According to r²SCAN, GaGd (Cmcm) has a mean Bader basin volume (Gd) of 21.2 Å³ and a mean Bader basin volume (Ga) of 27.6 Å³.

According to r2SCAN+rVV10, Cs3BeBr5 (I4/mcm) has a mean Bader basin volume (Cs) of 38.5 Å³, a mean Bader basin volume (Be) of 2.1 Å³ and a mean Bader basin volume (Br) of 41.7 Å³.

At the r2SCAN+rVV10 level, C$_{10}$H$_{19}$N$_2$O$_5$P (P-1) shows a mean Bader basin volume (C) of 8.6 Å³, a mean Bader basin volume (H) of 5.3 Å³, a mean Bader basin volume (P) of 2.9 Å³, a mean Bader basin volume (O) of 16.7 Å³ and a mean Bader basin volume (N) of 14.5 Å³.

According to r²SCAN, TlKF$_2$ (P2$_1$/m) has a mean Bader basin volume (K) of 19.8 Å³, a mean Bader basin volume (Tl) of 28.3 Å³ and a mean Bader basin volume (F) of 16.4 Å³.

At the r²SCAN level, MgLa$_3$C (C2/m) shows a mean Bader basin volume (La) of 29.9 Å³, a mean Bader basin volume (Mg) of 34.3 Å³ and a mean Bader basin volume (C) of 19.0 Å³.

According to r²SCAN, Hf3Cu2Ge3 (Cmcm) has a mean Bader basin volume (Hf) of 15.2 Å³, a mean Bader basin volume (Cu) of 13.9 Å³ and a mean Bader basin volume (Ge) of 19.1 Å³.

At the r²SCAN level, RhNiSc$_2$ (P4/mmm) shows a mean Bader basin volume (Sc) of 10.5 Å³, a mean Bader basin volume (Ni) of 20.2 Å³ and a mean Bader basin volume (Rh) of 23.2 Å³.

At the r²SCAN level, ordered Zr$_{0.2}$Ti$_{0.8}$Pd (P4/mmm) shows a mean Bader basin volume (Zr) of 14.9 Å³, a mean Bader basin volume (Ti) of 10.8 Å³ and a mean Bader basin volume (Pd) of 20.3 Å³.

At the r²SCAN level, AuAg$_2$Ba$_2$ (C2/m) shows a mean Bader basin volume (Ba) of 30.6 Å³, a mean Bader basin volume (Ag) of 33.1 Å³ and a mean Bader basin volume (Au) of 33.1 Å³.

According to r2SCAN+U, CrCoO$_4$ (Pnma) has a mean Bader basin volume (Co) of 9.3 Å³, a mean Bader basin volume (Cr) of 7.0 Å³ and a mean Bader basin volume (O) of 14.6 Å³.

At the r²SCAN level, Ba$_3$B$_2$N$_4$ (P2$_1$2$_1$2$_1$) shows a mean Bader basin volume (Ba) of 26.3 Å³, a mean Bader basin volume (B) of 3.5 Å³ and a mean Bader basin volume (N) of 22.1 Å³.

According to r2SCAN+rVV10, La$_4$P$_3$Se (Cmmm) has a mean Bader basin volume (La) of 22.6 Å³, a mean Bader basin volume (P) of 32.8 Å³ and a mean Bader basin volume (Se) of 33.0 Å³.

At the r²SCAN level, NiLaSiH (P4/nmm) shows a mean Bader basin volume (La) of 21.4 Å³, a mean Bader basin volume (Ni) of 14.3 Å³, a mean Bader basin volume (Si) of 19.5 Å³ and a mean Bader basin volume (H) of 9.2 Å³.

At the r²SCAN level, Fe2AlGe (Pm-3m) shows a mean Bader basin volume (Fe) of 14.2 Å³, a mean Bader basin volume (Al) of 6.1 Å³ and a mean Bader basin volume (Ge) of 13.5 Å³.

At the r2SCAN+rVV10 level, Bi$_8$Ag$_3$Sr$_4$ (P-4m2) shows a mean Bader basin volume (Sr) of 19.9 Å³, a mean Bader basin volume (Ag) of 23.2 Å³ and a mean Bader basin volume (Bi) of 38.3 Å³.

According to r²SCAN, GaPd$_{12}$La$_4$ (Im-3m) has a mean Bader basin volume (La) of 19.1 Å³, a mean Bader basin volume (Pd) of 19.1 Å³ and a mean Bader basin volume (Ga) of 13.1 Å³.